DFT results

Calculations on tetragonal (P42/nmc) ZrO2 with Tb on 12.5% of the cation sites and compensating vacancies on 3.12% of the O sites (stress-free, one quasi-random Zr28Tb4O62 cell) with r²SCAN (remark: not checked against measurements; the tetragonal cell is distorted, and is tetragonal only on average) yield a direction-averaged optical permittivity of 4.94.

With optB88-vdW on rev-vdW-DF2 geometries, we obtain for an ordered monolayer of the alkyne C6H10 (R-C≡CH → RCC* + ½ H2, R = butyl) on pristine (111) facet of Ag (molecules packed at 5.56 per nm², 2 to a cell) (remark: not checked against measurements; noisy by about 0.05 eV) a work function Φ of the uncoated substrate of 4.79 eV.

With r²SCAN + one-dimensional multiphonon theory with HSE06 coupling, we obtain for substitutional iron on the zinc site (Fe_Zn) in zincblende zinc telluride (net spin moment: 4 μB for charge 0, 3 μB for charge -1) (remark: other routes probably dominate; depends on where the coupling is taken; such values missed their lab check badly, and real capture can be far faster) an electron capture cross section by direct multiphonon emission at room temperature for the defect in charge state 0 of 1.2e-23 cm².

With HSE06, we obtain for the complex formed by substitutional boron on the carbon site and substitutional vanadium on the silicon site in 4H-carborundum (most favourable atomic arrangement for each defect charge) (remark: the pair may not be bound; not checked against measurements) a ΔE_form at ε_vol = -1.5% (hydrostatic), q = -2, E_F at VBM of 238 meV, a ΔE_form at ε_vol = +1.5% (hydrostatic), q = -2, E_F at VBM of -236 meV, a change in defect formation energy at -2% biaxial strain in the (001) plane for charge state -2, with the Fermi level at the VBM of 586 meV, a change in defect formation energy at +2% biaxial strain in the (001) plane for charge state -2, with the Fermi level at the VBM of -936 meV, a change in defect formation energy at -1% strain under uniaxial stress along [100] for charge state -2, most favorable orientation, Fermi level at the VBM of 10 meV and a change in defect formation energy at +1% strain under uniaxial stress along [100] for charge state -2, most favorable orientation, Fermi level at the VBM of -225 meV.

With ωB97M-V//ωB97X-D3(BJ), we obtain for the gas-phase ion-pair formation e⁻ + PdCl2(cod) → PdCl(cod)⁺ + Cl⁻ + e⁻ (cod: 1,5-cyclooctadiene) (remark: not checked against measurements) a thermochemical onset at 0 K of 6.39 eV.

With r²SCAN, we obtain for a Zn atom (bonded to 4 O; 2.58 Å from the defect) at interstitial H (charge +1; as a hydroxyl; nearest metals Zn at 2.3 Å, Zn at 2.4 Å, Zn at 2.6 Å, Zn at 2.7 Å and Zn at 2.8 Å) in a-In-Zn-O (cation ratio In:Zn = 1:5) (remark: not checked against measurements; a learned potential made the glass; includes a lasting rearrangement of the glass; without the cell's charged background, about 0.2 eV higher per unit of positive charge; with the core hole its sign may differ) a Zn 1s binding energy shift without final-state effects, relative to the Zn average in the defect-free film of 0.09 eV and a Zn 1s binding energy shift without final-state effects, relative to the same atom in the absence of the defect of 0.01 eV.

Calculations on HCOOH adsorbate on the clean (111) surface of palladium (coverage 0.95 × 10¹⁴ cm⁻², molecular state) with r²SCAN+rVV10 yield a shortest bond from adsorbate O to surface Pd of 2.20 angstrom, a largest change in C-O bond length on adsorption of -0.038 angstrom, a largest change in O-H bond length on adsorption of 0.037 angstrom and a largest change in C-H bond length on adsorption of -0.003 angstrom.

With DD-RSH-CAM, we obtain for substitutional rhodium on the molybdenum site (Rh_Mo) in 2H-molybdenum(IV) selenide (remark: this charge state isn't settled) a nearest-neighbour Rh–Se distance, charge state -2 of 2.39 angstrom and a displacement of Rh from the lattice site in charge state -2 of 0.64 angstrom.

Calculations on the sulfur–nickel complex (S_Si–Niᵢ) in diamond cubic elemental silicon (Fd-3m) (charge +1, spin 1/2, about C1 symmetry, nucleus: Si with 4 Si at 2.34 to 2.36 Å, 7.01 Å from the atom with the most spin) with HSE06 (remark: the isotropic part lacks core polarization) yield a ²⁹Si principal hyperfine coupling constant (smallest in magnitude) of -16.0 MHz, an intermediate-magnitude principal value of the ²⁹Si hyperfine tensor of -16.3 MHz and a ²⁹Si principal hyperfine coupling constant of largest magnitude of -18.6 MHz.

With r²SCAN+rVV10, we obtain for the ligand transfer F* + Al(CH3)2(OCH3) → OCH3* + AlF(CH3)2, which hands OCH3 to a top La atom (originally bonded to 9 F) on (0001) surface of LaF₃ (1.33 nm² surface cell) (remark: other bonds change too) an O-La separation at the saddle point (bond formed in the reaction) of 2.20 angstrom, an Al-F separation at the saddle point (bond formed in the reaction) of 1.85 angstrom, an aluminum-oxygen distance in the transition-state geometry, for the bond that breaks of 2.71 angstrom, a F–La distance at the saddle point, shorter of two bonds broken by the reaction of 2.62 angstrom, a F–La distance at the saddle point, longer of two bonds broken by the reaction of 2.63 angstrom and a lower bound for the TS imaginary mode (magnitude) of 114 cm-1.

Calculations on the band of the S-H stretch of weakly hydrogen-bonded SH bonded to Mo (one mode per cell) at the reacting site after the step O-MoOCl3* + H2S → O-MoOCl2(SH)* + HCl (earlier: MoOCl4 binds at O-H and loses Cl as HCl) on Q³ α-cristobalite SiO₂(101) surface (4.9 SiOH nm⁻²) (cell area 1.6 nm²) with r²SCAN+rVV10 (remark: not checked against measurements; the product may have lower forms) yield an integrated IR absorption intensity per cell, polarised along the surface normal of 7.5 km/mol.

With r²SCAN, we obtain for interstitial Zr in monoclinic ZrO2 (P21/c) (net spin 1 μB at charge +1 and 0 μB at charge 0) (remark: such energies were too low in their lab check) a vertical photoionisation energy for electron release from charge state 0 of 1.03 eV.